Simulation summary

bare monoclinic HfO2(-111), O atom (bonded to Mo) of intact adsorbed MoO2Cl2, coverage 0.76 per nm² / r2SCAN ΔSCF on r2SCAN+rVV10 geometries (remark: its lab check passed, but had no case like this) / O 1s binding energy (referenced to the vacuum level of the adsorbate-free surface, calibrated to one measured line) 536.17 eV / E$_{B}$(O 1s) − E$_{B}$(substrate O 1s) 0.69 eV / ΔBE_initial(O 1s) vs. substrate peak 1.04 eV / final-state contribution to the O 1s core-level shift relative to the substrate peak -0.35 eV
OH-terminated α-cristobalite SiO$_{2}$(101) bearing 4.9 single Si–OH groups per square nanometer, surface O atom (bonded to H and Si, and to Zr of the adsorbate; donating an H bond to O; level with the adsorbate-free surface's top heavy atom) beside the adsorbed product of the step O-SiMe3* + ZrCl4 → O-ZrCl3* + SiMe3Cl (earlier: SiMe3(NMe2) binds at O-H and loses NMe2 as HNMe2), areal coverage of 0.61 per square nanometer / PBEsol ΔSCF on r2SCAN+rVV10 geometries (remark: its lab check passed, but had no case like this; the product may have lower forms) / O 1s binding energy (referenced to the vacuum level of the adsorbate-free surface, calibrated to one measured line) 539.16 eV / E$_{B}$(O 1s) − E$_{B}$(substrate O 1s) 1.22 eV
hydroxylated α-Al2O3(0001), with 15.3 bridging OH per nm², surface O atom (bonded to 2 Al, and to Mo of the adsorbate; level with the adsorbate-free surface's top heavy atom) beside the adsorbed product of the step O-H* + MoOCl4 → O-MoOCl3* + HCl, coverage 0.73 per nm² / r2SCAN ΔSCF on r2SCAN+rVV10 geometries (remark: its lab check passed, but had no case like this; the product may have lower forms) / O 1s binding energy (referenced to the vacuum level of the adsorbate-free surface, calibrated to one measured line) 534.70 eV / E$_{B}$(O 1s) − E$_{B}$(substrate O 1s) 0.46 eV / ΔBE_initial(O 1s) vs. substrate peak 1.20 eV / final-state contribution to the O 1s core-level shift relative to the substrate peak -0.74 eV